First-principles data

Crystal & Space group & System & Theory & Remark & Most positive stable charge state [e] \\
\hline
Al7BN8 & Cm & K_i defect, an ordered alloy & DD-RSH-CAM & a lower state may be missing; the carriers may be the host's own; a further charge may be stable; this method missed its lab check & 1 \\
HfZrO4 & P21 & Sr on Zr's site, an ordered alloy & r2SCAN with HSE06 band edges & the carriers may be the host's own; a charge may not be stable & 2 \\
ordered In0.25Al0.75P & P-43m & Mo_i defect, an ordered alloy & HSE06 hybrid DFT & a lower state may be missing; a further charge may be stable; a charge may not be stable; this method missed its lab check & 3 \\